Computed values

formula; symmetry; system; theory; remark; electron affinity [eV]
NaTaOCl4; -; free-standing 2D crystal; DFT-HSE06; -; 4.7
rhombohedral In7GaSe8; R3m; free-standing 2D crystal, 2 ML; HISS; doubtful; 4.3
Ge4SSe3; -; Te(Se) (site 1 of 2) in a sheet, 16.7% Te substitution; DFT-PBEsol; -; 3.4
SrHgO2; R-3m; (11-20) surface, 11.5 Å film; BLYP; -; 2.2
tetragonal chromium(II) bromide; P4_2/mnm; (001) slab, d_slab = 3.7 Å; DFT-r2SCAN; -; 5.0
RhGaSe3; -; free-standing 2D crystal; DFT-r2SCAN; -; 4.7
monoclinic ScIn4N5; Cm; (010) slab, d_slab = 7.0 Å; optB88-vdW; -; 4.0
tetragonal Ag4TeO5; I4/m; (001) slab, d_slab = 7.8 Å; DFT-PBEsol; -; 5.5
tetragonal zirconium titanate; I4_1md; (110) slab, d_slab = 4.7 Å; HSEsol; -; 3.4
orthorhombic CaMgGe; Pnma; (001) slab, d_slab = 8.3 Å; DFT-PBEsol; -; 2.7
orthorhombic TlIn4I5; Immm; (100) slab, d_slab = 4.8 Å; HSE03; -; 2.4
CsClF; I4/mmm; (110) surface, 9.0 Å film; DFT-PBEsol; -; 2.9
orthorhombic GaAlSe3; Cmc2_1; free-standing 2D crystal, 2 ML; TASK; -; 3.3
orthorhombic MgH2OCl2; Pnma; (001) slab, d_slab = 5.6 Å; DFT-r2SCAN; -; 1.3
monoclinic Y4N2Te3; C2/m; (010) slab, d_slab = 6.1 Å; DFT-PBEsol; -; 3.5
orthorhombic CdZn4S3Te2; Imm2; (100) slab, d_slab = 8.1 Å; r²SCAN+D3(BJ)-ATM; -; 3.6